First-principles data

## CaCrMnP2 in #119, Sr-on-Ca substitution, site fraction 1/5
r2SCAN results
remark: doubtful: it includes the strain energy of another functional's geometry
substitutional energy: 0.32 eV

## Hg2Te3Zn in #156, Sb-on-Hg substitution (site 1 of 2), site fraction 1/8
HSE06 results
remark: doubtful: it includes the strain energy of another functional's geometry
substitutional energy: 2.08 eV

## L12 Pd3Sn, Pt-on-Pd substitution, site fraction 1/24
SevenNet-l3i5 (machine-learned potential) results
substitutional energy: 0.06 eV

## magnesium telluride (MgTe) in #166, Cd-on-Mg substitution, site fraction 1/14
LDA results
remark: doubtful: it includes the strain energy of another functional's geometry
substitutional energy: 1.01 eV

## Cl4In2RbTl in #10, Cs-on-Rb substitution, site fraction 1/4
PBEsol results
substitutional energy: 0.01 eV

## Al6C3N2 in #166, H-on-C substitution (4-fold site), site fraction 1/9
HSE06 results
remark: doubtful
substitutional energy: 2.43 eV

## Au4MgSi3Sr2 in #115, Ni-on-Si substitution (4-fold site), site fraction 1/12
HSE06 results
remark: doubtful
substitutional energy: 1.23 eV

## Mo2SSe7Ta2 in #6, Bi-on-Se substitution (site 4 of 7), site fraction 1/14
PET-MAD-S 1.6 (machine-learned potential) results
remark: doubtful: it includes the strain energy of another functional's geometry
substitutional energy: 2.12 eV

## triiron aluminide (Fe3Al) in #225, Sb-on-Fe substitution (next to 8 Fe), site fraction 1/24
SOGGA11 results
remark: doubtful: it includes the strain energy of another functional's geometry
substitutional energy: 0.89 eV

## CdHg2S5Zn2 in #160, Bi-on-Cd substitution, site fraction 1/4
HSE06 results
remark: doubtful
substitutional energy: 2.80 eV

## B2Ca3Ni7 in #12, Fe-on-Ni substitution (12-fold site), site fraction 1/21
r2SCAN results
substitutional energy: 1.01 eV

## double perovskite Sr2AlTaO6 in Fm-3m, In substituting for Sr, 1 in 8
r2SCAN+D3(BJ)-ATM results
substitutional energy: 6.19 eV

## ordered GaAs0.25Sb0.75 in #115, Pb-on-Ga substitution (next to 2 As and 2 Sb), site fraction 1/16
PBEsol results
remark: doubtful
substitutional energy: 1.10 eV

## Al4Co2CuRu in #12, Mn-on-Co substitution, site fraction 1/8
r2SCAN results
substitutional energy: 1.07 eV

## zirconium silicate (ZrSiO4) in #141, Ge-on-Si substitution, site fraction 1/6
r2SCAN results
substitutional energy: 3.98 eV

## barium hafnium sulfide (BaHfS3) in #65, Nb-on-Hf substitution, site fraction 1/6
PBEsol results
remark: doubtful
substitutional energy: 2.07 eV

## Cu2HgSe2SiTe2 in #42, In-on-Hg substitution, site fraction 1/4
r2SCAN+SOC results
remark: doubtful: it includes the strain energy of another functional's geometry
substitutional energy: 0.02 eV

## Zn2WO4 in C2/c, S substituting for O (3-fold site), 1 in 16
r2SCAN results
substitutional energy: 3.41 eV

## Mg2VO4 in Fd-3m, Ni substituting for V, 1 in 4
PBEsol results
substitutional energy: 4.26 eV

## ordered In0.6Al0.4P in #12, Zn-on-Al substitution, site fraction 1/6
HSE06 results
remark: doubtful: it includes the strain energy of another functional's geometry
substitutional energy: 1.17 eV

## L12 Pd3V, Zr-on-vanadium substitution, site fraction 1/8
HSE06 results
remark: not the ground state; doubtful: it includes the strain energy of another functional's geometry
substitutional energy: -3.10 eV

## two-layer pseudowollastonite (calcium metasilicate), Mg-on-Ca substitution (site 2 of 2), site fraction 1/6
r2SCAN+D3(BJ) results
substitutional energy: 1.95 eV

## BaBiMg2Sb in #156, Sn-on-Sb substitution, site fraction 1/9
PBEsol results
remark: doubtful
substitutional energy: 1.35 eV

## CdSn5Te6 in #12, Sb-on-Sn substitution (site 1 of 3), site fraction 1/15
HSE06 results
remark: doubtful: it includes the strain energy of another functional's geometry
substitutional energy: 0.86 eV

## Al4AuRu3 in #47, Co-on-Ru substitution (14-fold site), site fraction 1/12
SCAN+rVV10 results
substitutional energy: 0.83 eV

## Br4KPdRb in #47, I-on-Br substitution, site fraction 1/16
SevenNet-l3i5 (machine-learned potential) results
substitutional energy: 0.36 eV

## Ag6Al2La in #123, Ga-on-Al substitution, site fraction 1/8
PBEsol results
substitutional energy: -0.17 eV

## stannite copper zinc germanium selenide, Mn-on-Zn substitution, site fraction 1/4
r2SCAN+rVV10 results
substitutional energy: -0.20 eV

## AuCoCuSn3 in #164, Fe-on-Cu substitution, site fraction 1/6
r2SCAN results
remark: doubtful
substitutional energy: 0.30 eV

## AgCdInSe3 in #8, Al-on-Cd substitution, site fraction 1/6
HSE06 results
remark: doubtful
substitutional energy: 0.26 eV

## Cu3Ge5K2O14 in #2, Pb-on-Ge substitution (site 3 of 3), site fraction 1/5
r2SCAN results
substitutional energy: 3.50 eV

## Mo3Si4Ti2 in #14, Bi-on-Si substitution (next to 4 Mo, 1 Si and 4 Ti), site fraction 1/16
vdW-DF2 results
remark: doubtful: it includes the strain energy of another functional's geometry
substitutional energy: 3.24 eV